Computed values

crystal, symmetry, system, method, remark, result
Mo, -, "(001) face, 9.4 Å thick", LDA, -, DOS near E_F (about ±0.2 eV) 0.955 states/eV per atom
cubic Heusler GeMn3, "Fm-3m, #225", "(110) face, 8.0 Å thick", GGA-PBEsol, -, DOS near E_F (about ±0.2 eV) 1.054 states/eV per atom; spin polarization near the Fermi level 7.66 %; max. atomic spin moment m_s 2.086 μB
Sb, -, "(0001) surface slab, about 7 Å thick, with arsenic in place of the outermost antimony", GGA-PBEsol, doubtful, DOS near E_F (about ±0.2 eV) 0.192 states/eV per atom
Co2Si2TiV, "Pmn21, #31", "(100) face, 3.6 Å thick", GGA-PBE, -, DOS near E_F (about ±0.2 eV) 1.119 states/eV per atom
C16 Zr2Ni, I4/mcm, "(101) surface, 8.2 Å film", GGA-PBE, -, DOS near E_F (about ±0.2 eV) 1.266 states/eV per atom
CdMgSc2V2, "Cmmm, #65", -, GGA-PBEsol, -, DOS near E_F (about ±0.2 eV) 0.696 states/eV per atom
C3Hf2Ti, "Immm, #71", "(010) face, 4.5 Å thick", WC, "doubtful: the k-mesh, or the interpolation on it, may be too coarse", DOS near E_F (about ±0.2 eV) 0.130 states/eV per atom
L10 InMg, -, "(110) face, 14.0 Å thick", GGA-PBEsol, -, DOS near E_F (about ±0.2 eV) 0.466 states/eV per atom
MoCoSi, F-43m, "(110) surface, 9.8 Å film", GGA-PBEsol, doubtful, DOS near E_F (about ±0.2 eV) 0.622 states/eV per atom
AuCu3Sn4, "C2/m, #12", "(010) face, 8.5 Å thick", GGA-PBE, -, DOS near E_F (about ±0.2 eV) 0.456 states/eV per atom
Ge2NiPt, "P21/m, #11", -, LDA, -, DOS near E_F (about ±0.2 eV) 0.353 states/eV per atom
CsSi, "Cmcm, #63", "(001) face, 9.7 Å thick", AM05, -, DOS near E_F (about ±0.2 eV) 0.674 states/eV per atom
epsilon-AuSn2, -, "(100) face, 10.4 Å thick", GGA-PBEsol, -, DOS near E_F (about ±0.2 eV) 0.428 states/eV per atom
BaPtSi, "P213, #198", "(001) face, 6.6 Å thick", GGA-PBE, -, DOS near E_F (about ±0.2 eV) 0.419 states/eV per atom
Si2Zr, "Fddd, #70", -, r²SCAN, -, DOS near E_F (about ±0.2 eV) 0.316 states/eV per atom
Cu2InLa2, "P4/mbm, #127", "(101) face, 5.3 Å thick", GGA-PBE, -, DOS near E_F (about ±0.2 eV) 0.901 states/eV per atom
CoNi3Pt2, "C2/m, #12", "(100) face, 19.2 Å thick", GGA-PBE, -, DOS near E_F (about ±0.2 eV) 1.361 states/eV per atom; spin polarization near the Fermi level -69.28 %; max. atomic spin moment m_s 1.966 μB
AlCd, "R-3m, #166", "(10-10) face, 3.4 Å thick", GGA-PBEsol, doubtful, DOS near E_F (about ±0.2 eV) 0.494 states/eV per atom
Al5Cu2Ni2Pt, "P3m1, #156", "(11-20) face, 7.9 Å thick", GGA-PBE, -, DOS near E_F (about ±0.2 eV) 0.389 states/eV per atom
tetragonal LaC2, I4/mmm, "(001) surface, 6.5 Å film", GGA-PBEsol, -, DOS near E_F (about ±0.2 eV) 0.307 states/eV per atom
PtPdSi, C2/m, "(100) surface, 13.1 Å film", optB88-vdW, -, DOS near E_F (about ±0.2 eV) 0.301 states/eV per atom
NiZnInSb, P3m1, -, LDA, -, DOS near E_F (about ±0.2 eV) 0.398 states/eV per atom; mean Fermi velocity ⟨v_F⟩ 7.691 10⁵ m/s
Ag2As2Sr, "P4/nmm, #129", "(100) face, 11.0 Å thick", LDA, -, DOS near E_F (about ±0.2 eV) 0.262 states/eV per atom
CSi3, "R3m, #160", "(11-20) face, 8.3 Å thick", GGA-PBEsol, -, DOS near E_F (about ±0.2 eV) 0.289 states/eV per atom
Ni2HgSi, -, "(110) film, about 8 Å thick (on the ordered crystal's own axes), with In for the outermost Hg", GGA-PBE, -, DOS near E_F (about ±0.2 eV) 0.617 states/eV per atom
LaMgSi, "I41md, #109", "(110) face, 7.7 Å thick", LDA, -, DOS near E_F (about ±0.2 eV) 0.686 states/eV per atom
Fe2PtPd, Pmmm, "(110) surface, 6.5 Å film", GGA-PBE, -, DOS near E_F (about ±0.2 eV) 0.864 states/eV per atom; spin polarization near the Fermi level -66.11 %; max. atomic spin moment m_s 3.024 μB
Ni2InSb, Pmn21, "(100) surface, 3.8 Å film", GGA-PBEsol, -, DOS near E_F (about ±0.2 eV) 0.761 states/eV per atom
VS2, P42/mnm, "(100) surface, 17.0 Å film", GGA-PBE, -, DOS near E_F (about ±0.2 eV) 0.827 states/eV per atom
Hf4N3, I4/mmm, "(100) surface, 6.8 Å film", GGA-PBE, -, DOS near E_F (about ±0.2 eV) 0.556 states/eV per atom
AuCoSi4, "R-3m, #166", "(11-20) face, 3.9 Å thick", LDA, -, DOS near E_F (about ±0.2 eV) 0.508 states/eV per atom
Al4CuRu, "R-3m, #166", -, GGA-PBE, -, DOS near E_F (about ±0.2 eV) 0.373 states/eV per atom